Computed values

Crystal & Symmetry & Case & Method & Remark & Result \\
\hline
Pb$_3$MgSeTe$_3$ & Amm2 & - & DFT-PBEsol & - & calculated min. direct gap 0.718 eV \\
NaAg$_2$BiBr$_6$ & R3 & - & PET-OMat-S (machine-learned potential) & - & E$_{form}$ -0.87 eV atom⁻¹ \\
MgC2 & P42/mnm & - & vdW-DF3-opt1 & - & lowest zone-center optical phonon frequency (negative if imaginary) -109.2 cm-1 \\
rock-salt SnSe & Fm-3m & -4.5% uniaxial strain along [111], other dimensions held & PET-OMat-S (machine-learned potential) & without LO-TO splitting & highest-frequency Γ mode without LO–TO splitting 54 cm-1 \\